Simulation summary

Experimentally, PbI2 (trigonal, P-3m1) has a formation enthalpy of -175.5 kJ/mol (298 K). PbI2 (I4/mmm) was studied in DFT-PBE, where its ΔH$_{f}$ equals -0.5 eV atom⁻¹.